First-principles data

At the r²SCAN level, L12 ScAl3 [Pm-3m] shows a compression modulus of 94 GPa. In the lab, it shows a bulk modulus of 99 GPa (L1_2, 298 K).